First-principles data

| crystal | symmetry | case | method | remark | formation energy [eV] |
|---|---|---|---|---|---|
| MgCd2Zn5O8 | Pm | neutral Cd vacancy (site 1 of 2), 32-atom cell, from the pure elements | PET-OMat-S+D3(BJ) (machine-learned potential) | - | 4.53 |
| La4CSe3 | P2/c | neutral Se vacancy (site 3 of 3), 32-atom cell, from the pure elements | r²SCAN+D3(BJ)-ATM | doubtful: it includes the strain energy of another functional's geometry | 5.14 |
| La4SbSe2Sn | P2/m | Sb_{Se}^{×} (site 2 of 2), 32-atom supercell, referenced to the pure elements | optPBE-vdW | doubtful: it includes the strain energy of another functional's geometry | 1.59 |
| AlMoV6 | Pm-3 | v_{Al}^{×}, 32-atom supercell, referenced to the pure elements | HSE06 | doubtful: it includes the strain energy of another functional's geometry | 4.73 |
| C3Si2Zr | Pmm2 | H_{i}^{×}, 24-atom supercell, referenced to the pure elements | PET-OMAD-S (machine-learned potential) | - | -0.14 |
| cubic perovskite thallium manganese trichloride | Pm-3m | V_{Tl}^{×}, 30-atom supercell, referenced to the pure elements | HSE06 | doubtful: it includes the strain energy of another functional's geometry | 3.30 |
| GeKS4Y | P21 | V_{S}^{×} (site 1 of 4), 28-atom supercell, referenced to the pure elements | r2SCAN | - | 1.98 |
| Sc2I3 | C2/m | neutral Sc vacancy (4-fold site), 30-atom cell, Sc-rich | r²SCAN+D3(BJ)-ATM | - | 2.43 |
| Zr2Zn3 | P4/mbm | neutral Zn vacancy (9-fold site), 30-atom cell, Zr-rich | r2SCAN | - | 1.32 |
| CaO4Ru | I41 | Ca_{i}^{×}, 24-atom supercell, referenced to the pure elements | MACE-MPA-0 (machine-learned potential) | - | -3.43 |
| Ba5Bi2O2 | P4/mmm | V_{Ba}^{×} (14-fold site), 36-atom supercell, referenced to the pure elements | PBEsol | doubtful | 3.88 |
| Ge2STe | Cc | O_{i}^{×}, 32-atom supercell, referenced to the pure elements | MACE-MPA-0 (machine-learned potential) | - | -1.53 |
| Ag14AuZn | Amm2 | V_{Ag}^{×} (site 3 of 7), 32-atom supercell, referenced to the pure elements | MACE-MPA-0 (machine-learned potential) | - | 0.73 |
| As6Ga7Sb | Cm | Sb_{As}^{×} (site 5 of 6), 42-atom supercell, referenced to the pure elements | r2SCAN | - | 0.62 |
| In3PtTi12 | P4/mmm | Pt_{In}^{×} (site 2 of 2), 32-atom supercell, referenced to the pure elements | SevenNet-0 (machine-learned potential) | - | -1.49 |
| BiLiSr | Pnma | V_{Bi}^{×}, 24-atom supercell, referenced to the pure elements | PBEsol | - | 3.59 |